Calculated properties

Calculations on Sb(0001) deposited on B-terminated ZrB$_2$(0001) with r2SCAN+rVV10 yield a work of separation of 1.60 J/m^2, an equilibrium wetting angle θ$_{eq}$ of 0 degrees and a separation between the metal and substrate slabs of 2.14 angstrom.